DFT (PBEsol) gives the (10-10) surface of In<sub>3</sub>Ga<sub>4</sub>Ge<sub>2</sub> [P-62m] (12.5 Å thick) a density of states within about 0.2 eV of the Fermi energy of 0.420 states/eV per atom.
r2SCAN+rVV10 predicts that Mg<sub>2</sub>Zr<sub>2</sub>PdAuIn<sub>2</sub> [P-4m2] has a reflectivity at 589 nm of 42.98 %, a refractive index at a wavelength of 589 nm of 2.819, an extinction coefficient at 589 nm of 2.278, a refractive index at a wavelength of 193 nm of 1.394 and an extinction coefficient at 193 nm of 2.530.